harmonic transition-state theory on optB88-vdW//rev-vdW-DF2 gives SiN(C(CH$_3$)(NCH$_3$))(CH$_3$)* + H* formation from SiHN(C(CH$_3$)(NCH$_3$))(CH$_3$)* on a (0001)-oriented Ru surface (remark: the same calculation in rev-vdW-DF2 missed its lab check on barriers) a log10 of the rate constant of the forward reaction in s⁻¹ at 200 °C of 10.8, a log10 of the rate constant of the forward reaction in s⁻¹ at 300 °C of 11.2, a log10 of the rate constant of the forward reaction in s⁻¹ at 400 °C of 11.5 and a log₁₀(k_−1/s⁻¹), reverse step, per site with θ = 1 for each reacting adsorbate, T = 300 °C of 10.2. harmonic transition-state theory on optB88-vdW//rev-vdW-DF2 predicts that CH$_2$CCHCCH* → CHCCHCCH* + H* on Mo(321) (remark: the same calculation in rev-vdW-DF2 missed its lab check on barriers) has a log10 of the rate constant of the forward reaction in s⁻¹ at 200 °C of 8.9, a log10 of the rate constant of the forward reaction in s⁻¹ at 300 °C of 9.6, a log10 of the rate constant of the forward reaction in s⁻¹ at 400 °C of 10.1, a log₁₀(k_−1/s⁻¹), reverse step, per site with θ = 1 for each reacting adsorbate, T = 300 °C of 5.2 and a log10 of the reactive uptake coefficient per gas-surface collision at T = 300 °C of 0.0.